Within r2SCAN+rVV10, 2D GeSe (monolayer, SnS prototype) (uniform polarization reversal at fixed lattice, s is the path length over all atoms) (remark: not checked against measurements; the gap closes away from the polar form, so it's sensitive to the k-mesh) is found to have an E(s = 0.16 Å) − E(s = 0) of 41.5 meV per 4-atom cell, an E(s = 0.37 Å) − E(s = 0) of 244.2 meV per 4-atom cell, an E(s = 0.6 Å) − E(s = 0) of 391.9 meV per 4-atom cell, an E(s = 0.91 Å) − E(s = 0) of 247.1 meV per 4-atom cell and an E(s = 1.12 Å) − E(s = 0) of 221.8 meV per 4-atom cell.